First-principles data

Formula & Case & Functional & Remark & 0/-1 trap level above the valence band edge of amorphous La₂O₃ [eV] & (0/-1) charge transition level below the CBM of amorphous La₂O₃ [eV] & 0/-1 trap level above the valence band edge of amorphous SiO₂ [eV] & (0/-1) charge transition level below the CBM of amorphous SiO₂ [eV] \\
\hline
interstitial O near the interface of amorphous La2O3 on amorphous SiO2 & 5.3 Å into the amorphous La2O3 from interface 1, bonded to 3 La + 1 O at charge +2, bonded to 4 La at charge -2 & DFT-HSE06 & one site in one model; a metastable level; includes a wider rearrangement of the stack; this method missed its lab check & 2.13 & 2.59 & 4.28 & 3.19 \\